r2SCAN molecular dynamics gives one impact of a neutral 25 eV Ar atom on Si(100)-(2×1), with one H on each dimer atom, after adding 5.1 HCl per nm² (incident along the normal, aimed at a point 0.1 Å from the highest Si atom, on a line that passes 1.65 Å from Cl 1.1 Å above the top and 0.10 Å from Si at the top, slab at 0 K, at the moment of the greatest force on the projectile) (remark: one trajectory, not a mean) a force F exerted on the projectile of 30.8 eV/Å, a distance from the impinging particle to its closest silicon neighbor of 1.62 Å, a depth of the projectile relative to the highest host atom (positive below, negative above) of -1.48 Å and an Ek(projectile) of 4.76 eV.